Computed values

The boron-calcium pair (BAl–CaAl) in AlN (charge +1, C1 symmetry, local vibrational mode: the highest of 2, mainly a stretch of N-B) was studied in r2SCAN, where its ¹¹B→¹⁰B isotope shift of the harmonic frequency for the defect's B atom equals 33.5 cm-1 and its harmonic wavenumber shift Δν for ¹⁵N-for-¹⁴N substitution at one nitrogen atom 1.45 Å from the defect's boron equals -13.0 cm-1.